Simulation summary

Q: What does r2SCAN+D3(BJ)-ATM give for SrSiF6 in R-3 (on the lattice of CaSiF6) (remark: without LO-TO splitting)?
A: The maximum zone-center phonon frequency (no LO-TO splitting) is 730 cm⁻¹.

Task: estimate the HSE06+D3(BJ) result for PoCl in C2/m, #12 (+2.25% isotropic strain within the (001) plane).
Answer: average volume per atom 30.1 Å³/atom

Task: estimate the HSE12s+SOC result for Hf₂SbS in R3m, #160.
Answer: calculated bandgap 0.00 eV

Q: What does GGA-PBEsol give for Ta₂CN in P3m1, #156 (-1% isotropic strain within the (0001) plane)?
A: The calculated bandgap is 0.00 eV.

Task: estimate the LDA result for Zn₂CdBeSe₄ in Cm, #8 (remark: doubtful: it includes the strain energy of another functional's geometry).
Answer: formation energy -0.62 eV/atom

Q: What does HSE give for Ti8Ni2AgPd in I4/mmm?
A: The calculated bandgap is 0.00 eV.

Task: estimate the HSE result for SrRhGa in P4/nmm (remark: without LO-TO splitting).
Answer: maximum zone-center phonon frequency (no LO-TO splitting) 233 cm⁻¹

Q: What does HSE give for Li2HgPbTe4 in I-42m?
A: The formation energy is -0.52 eV/atom.

Q: What does MACE-MPA-0 (machine-learned potential) give for Ni₂PdGe₄ in R-3m, #166?
A: The lowest zone-center optical phonon frequency (negative if imaginary) is 78.73 cm⁻¹.

Task: estimate the PET-OMAD-S (machine-learned potential) result for Pb₃Ge₂Se₂Te₃ in R3m, #160.
Answer: average volume per atom 28.3 Å³/atom

Q: What does DD-RSH-CAM give for Sc2H2O2SeS in Pm?
A: The calculated lowest direct bandgap is 3.713 eV.

Q: What does r²SCAN give for CdB₂O₄ in Cccm, #66 (+0.8% [100] uniaxial strain)?
A: The energy relative to the unstrained structure is 0.870 meV atom⁻¹ and the longitudinal stress in uniaxial tension (+) or compression (−) is 3.726 GPa.